formula & space group & system & functional & remark & total magnetic moment per atom [μB/atom] & measured \\
\hline
Na6Mn2FeO6 & C2/c & - & r2SCAN & - & 0.00 & - \\
TiVO4 & R-3m & - & PBEsol & - & 0.17 & - \\
Mn2Pb3O8 & C2 & - & PBE+U & - & 0.31 & - \\
Cd4Ni2Se3Te3 & Pm & - & PBE & - & 0.21 & - \\
Fe2GaO4 & Imma & (001) plane strained biaxially by +2.4% & PBE & - & 0.05 & unstrained Fe2GaO4 (spinel, Fd-3m): saturation moment per atom = 0.667 μB (slowly cooled) \\
MnFeTe2 & P-3m1 & (0001) plane strained biaxially by +1% & PBE & - & 1.19 & - \\
MnAs & P63/mmc & started as P63/mmc & PBEsol & - & 1.21 & saturation moment per atom = 1.7 μB (NiAs type) \\
Ta3CrSe8 & - & atomically thin sheet & r2SCAN & doubtful & 0.14 & - \\
MgFeF4 & Cmmm & -2.25% uniaxial deformation along [001], cell otherwise fixed & rSCAN & - & 0.67 & - \\
FeVO3 & R3c & (0001) plane strained biaxially by +1.5% & r2SCAN & - & 1.16 & unstrained FeVO3 (phase not stated): saturation moment per atom = 0.03 μB (4.2 K, at 11 kG, weak net moment, vibrating coil magnetometer) \\
potassium cobalt fluoride & P4/mmm & 1.5 GPa & PBEsol & - & 0.00 & - \\
FeNbSe4 & P-6m2 & (0001) plane strained biaxially by -1.2% & LDA & - & 0.24 & - \\
MgCu3O4 & P-43m & 4 GPa & MS2 & - & 0.37 & - \\
CdMnSe2 & Pm & (100) plane strained biaxially by +3% & AM05 & - & 0.00 & - \\
MnNiTi2O6 & R3 & - & PBE+U & - & 0.00 & - \\
lithium iron nitride & Ibam & - & RPBE & - & 0.17 & - \\